Compound & Space group & Method & Imaginary part of the interband dielectric function at 0.5 eV & Imaginary part of the interband dielectric function at 0.75 eV & Imaginary part of the interband dielectric function at 1 eV & Imaginary part of the interband dielectric function at 1.25 eV & Imaginary part of the interband dielectric function at 1.5 eV & Imaginary part of the interband dielectric function at 2 eV \\
\hline
Sc2Se & Cmcm & r2SCAN meta-GGA & 22 & 19 & 15 & 14 & 15 & 13 \\